interstitial H near SiO2 on Si-strained Si0.5Ge0.5(001) (4.0-Å depth in Si0.5Ge0.5 relative to interface 2, 2 Si first neighbours at q = +1 versus 1 at q = -1) was studied in r²SCAN (remark: one site in one model; its depth differs with its charge; the same calculation in HSE06 missed its lab check), where its thermodynamic charge transition level ε(+1/-1) referenced to the Si0.5Ge0.5 valence band maximum equals 0.16 eV.